Compound & Space group & System & Method & Remark & Result \\
\hline
TiSi & Pnma, orthorhombic & vacancy-mediated W diffusion, substituting for Ti, with an Ti vacancy partner, cell setting b < c < a, rich conditions bounded by the elemental phases or by spontaneous vacancy formation, other compounds neglected & r²SCAN & this method missed its lab check; diffusion in real samples may be far faster & activation energy of diffusion with equilibrium vacancies, Ti-rich 7.26 eV; activation energy of diffusion with equilibrium vacancies, Si-rich 5.65 eV \\
Nb2N & P-31m & Be migration by the vacancy mechanism, on Nb's site, paired with a vacancy of Nb, rich limits set by the pure elements or spontaneous vacancies, ignoring other compounds & RPBE on r2SCAN geometries & the same calculation in r2SCAN missed its lab check; diffusion in real samples may be far faster & activation energy of diffusion with equilibrium vacancies, Nb-rich 4.86 eV; activation energy of diffusion with equilibrium vacancies, N-rich 3.65 eV \\
ZrSi2 & Cmcm, orthorhombic & vacancy-mediated Sb diffusion, on Si's site, paired with a Si vacancy, axes c < a < b, rich limits from the pure elements or spontaneous vacancy formation, competing phases ignored & RPBE on r2SCAN geometries & the same calculation in r2SCAN missed its lab check; diffusion in real samples may be far faster & activation energy of diffusion with equilibrium vacancies, Zr-rich 0.70 eV; activation energy of diffusion with equilibrium vacancies, Si-rich 1.52 eV \\
ScAl & Pm-3m, cubic & vacancy-mediated La diffusion, Sc sublattice, paired with V_Sc, rich limits at the elemental references or the onset of spontaneous vacancy formation, other compounds not considered & PBEsol on r2SCAN geometries & the same calculation in r2SCAN missed its lab check; the whole cell distorts, so it may depend on the cell's size; may not be converged with the cell's size; an upper bound; diffusion in real samples may be far faster & activation energy of diffusion with equilibrium vacancies, Sc-rich 2.92 eV; activation energy of diffusion with equilibrium vacancies, Al-rich 1.98 eV \\
NiSi2 & Fm-3m & Na migration by the vacancy mechanism, on Si's site, paired with a vacancy of Si, rich limits set by the pure elements or spontaneous vacancies, ignoring other compounds & r²SCAN & this method missed its lab check; diffusion in real samples may be far faster & activation energy of diffusion with equilibrium vacancies, Ni-rich 1.42 eV; activation energy of diffusion with equilibrium vacancies, Si-rich 1.59 eV \\
Ni2Al3 & P-3m1, trigonal & vacancy-mediated Pd diffusion, Al sublattice, paired with V_Al, rich limits at the elemental references or the onset of spontaneous vacancy formation, other compounds not considered & RPBE on r2SCAN geometries & the same calculation in r2SCAN missed its lab check; diffusion in real samples may be far faster & activation energy of diffusion with equilibrium vacancies, Ni-rich 2.57 eV; activation energy of diffusion with equilibrium vacancies, Al-rich 3.57 eV \\
Mo & Im-3m, cubic & vacancy-mediated La diffusion, on the Mo sublattice, in a pair with one Mo vacancy & RPBE on r2SCAN geometries & the same calculation in r2SCAN missed its lab check on differences between solutes & intrinsic diffusion activation energy (equilibrium vacancies) 3.59 eV; E_a for diffusion at constant c_v 0.80 eV \\
Cu & Fm-3m, cubic & vacancy-mediated Ca diffusion, on the Cu sublattice, in a pair with one Cu vacancy & r²SCAN & this method missed its lab check on differences between solutes & intrinsic diffusion activation energy (equilibrium vacancies) 1.34 eV; E_a for diffusion at constant c_v 0.18 eV \\
Ti2AlN & P6_3/mmc, hexagonal & vacancy-mediated Pd diffusion, on the Al sublattice, in a pair with one Al vacancy & optB86b-vdW on r2SCAN geometries & the same calculation in r2SCAN missed its lab check; diffusion in real samples may be far faster & activation energy of diffusion with equilibrium vacancies, referenced to bulk Al 3.95 eV \\